Calculated properties

MgAg$_2$In (Fm$\bar{3}$m, no. 225), $\mathrm{Au_{Ag}}$ defect, 1 in every 16 substituted
functional: OFR2
remark: doubtful
near-Fermi-level density of states (DOS, window half-width ≈ 0.4 eV): 0.243 states/eV per atom

Ir7Ga (Fm-3m), Al substituting for Ga, 1 in 4
functional: r2SCAN
near-Fermi-level density of states (DOS, window half-width ≈ 0.4 eV): 0.769 states/eV per atom